Calculated properties

crystal	space group	system	functional	remark	result
C14H22Cl2Cu2N4O2	P-1	under an applied pressure of 2 GPa	r²SCAN+D3(BJ)	without LO-TO splitting	maximum zone-center phonon frequency (no LO-TO splitting) 3279 1/cm
ordered Ta1.5Nb0.5O5	Cm	under an applied pressure of 8 GPa	GLLB-SC	doubtful: the cell's symmetry or starting geometry may have kept it from a lower structure	hole effective mass (harmonic mean over directions) 3.000 m_e
C6H6N2O2Te	P-1	-	r²SCAN+D3(BJ)	-	V/N 11.4 A^3/atom
VCo3	Pm-3m	+1% biaxial strain in the (111) plane	DFT (r2SCAN)	-	density of electronic states g(E) within roughly 0.2 eV on either side of the Fermi level 0.677 states/eV per atom; Fermi-surface average of v_F 3.034 10⁵ m/s; strain energy E_s 3.999 meV atom⁻¹; direction-averaged in-plane stress σ_ip (positive for tension) 6.001 GPa
CaSr3Pd	I4mm	-	PET-MAD-S 1.6 (machine-learned potential)	-	elastic modulus C44 8.80 GPa; Poisson's ratio from the Hill-averaged bulk and shear moduli 0.251; polycrystalline P-wave velocity 3.045 km/s; aggregate shear-wave velocity V_S 1.756 km/s; θ_D from elastic constants 164.8 K
Ga2Al2NP3	P3m1	under uniaxial strain of +3% in the [0001] direction, other dimensions fixed	DFT (LDA)	-	calculated band gap E_g 0.00 eV
CaLi4P2	Cmmm	-	rev-vdW-DF2	-	heat of formation -0.64 eV atom⁻¹
BaCaHg2Bi4	Imma	-	PET-OMAD-S (machine-learned potential)	without LO-TO splitting	maximum zone-center phonon frequency (no LO-TO splitting) 138 1/cm
MoNi9As2	P4/mmm	-	DFT (r2SCAN)	-	density 9.392 g cm⁻³; mean nearest-neighbor separation 2.506 Å; lattice parameter a 3.556 Å; unit-cell parameter c 10.82 Å; As-site bond length averaged over the 12 nearest neighbours 2.531 Å
UIrSn2	Immm	-	DFT (LDA)	-	density of electronic states g(E) within roughly 0.4 eV on either side of the Fermi level 2.041 states/eV per atom; spin polarisation near the Fermi level 76.37 %; maximum spin magnetic moment on a single atom 2.220 Bohr magnetons
Mg2ZnCdO4	P-1	-	hybrid DFT (HSE06)	-	calculated band gap E_g 3.09 eV
Ba3Bi2As4	C2/c	-	DFT (r2SCAN)	-	hole effective mass (harmonic mean over directions) 0.450 m_e